Simulation summary

gaseous Cr(OAc)3 (name: tris(acetato)chromium) was studied in ωB97M-V//ωB97X-D3(BJ), where its chromium 3d content of the orbital containing the added electron in the relaxed negative ion equals 73 %, its oxygen 2p content of the orbital containing the added electron in the relaxed negative ion equals 19 % and its r$_{rms}$ (added-electron orbital, anion at its optimized geometry) equals 1.4 Å.